MgV2O3 (No. 193) | r2SCAN+U | mean atomic volume 9.8 Å^3/atom
Ca2NiSi2 (C2/m) | DFT-PBE | E_form -0.53 eV atom⁻¹
Rb3Au3Sb2 (No. 166) | HSE06 with spin-orbit coupling | HSE06 direct–fundamental gap difference including SOC 0.11 eV | E_g(HSE06) − E_g(HSE06+SOC) 0.07 eV
KRuF4 (No. 63) | r2SCAN linear response, mean field | mean-field Néel temperature T_N from linear-response theory 124 K
SrWO4 (No. 141) | DFT-HSE06 | mean atomic volume 17.1 Å^3/atom
MnTiF6 (No. 225) | DFT-r2SCAN | net magnetic moment μ 0.00 μ_B/atom
Li2SiTeO6 (No. 163) | DFT-r2SCAN | calculated E_gap 4.21 eV
CsLi3Te2 (No. 164) | DFT-r2SCAN | mean atomic volume 28.9 Å^3/atom
Ho3Au5Sb4 (No. 215) | DFT-r2SCAN | E_form -0.61 eV atom⁻¹
BeSiO3 (No. 39) | DFT-HSE06 | optical dielectric constant 2.49 | lowest zone-center optical phonon frequency 133 1/cm | maximum zone-center phonon frequency with LO-TO splitting 1211 1/cm
KLaNbMoO6 (No. 12) | DFT-HSE06 | calculated E_gap 2.21 eV
MgTiN2 (No. 141), no spin | DFT-r2SCAN | modulus of elasticity in shear 173 GPa | modulus of elasticity 415 GPa
TaMnSi (No. 62) | DFT-r2SCAN | bulk elastic modulus 211 GPa
KCrIBr2 (P4/mbm) | r2SCAN+rVV10 | E_form -1.26 eV atom⁻¹
BaSc2OF6 (P4/mbm) | DFT-r2SCAN | E_form -4.02 eV atom⁻¹
Ta4GeAs3 (No. 59), no spin | DFT-r2SCAN | mean atomic volume 17.5 Å^3/atom